Calculations on O interstitial defect in amorphous InGaZnO4, cooling rate = 270 K/ps (at a site where it rests at charge 0 as a peroxide ion, with O bonded to Ga at 1.84 Å, Zn at 2.01 Å, and O bonded to In at 2.13 Å) with DD-PBE0 (remark: a learned potential made the glass; not checked against measurements, and a related check on crystals missed; one site in one model) yield an E_c − ε(0/2-) of 1.42 eV and an ε(0/2-) − E_v of 1.88 eV.